Calculated properties

m-HfO2, complex formed by oxygen-site nitrogen and hafnium-site niobium, charge -1, spin 1/2, on the O site with 4 Hf at a mean 2.20 Å, about C1 symmetry, nucleus: Hf with 7 O at 2.05 to 2.25 Å, 3.44 Å from the atom with the most spin; DFT-HSE06 (remark: hardly checked against measurements for such a metal; the isotropic part lacks core polarization); A_iso(¹⁷⁷Hf): 13.7 MHz; axial part (A∥ − A_iso)/2 of the ¹⁷⁷Hf hyperfine tensor: -0.30 MHz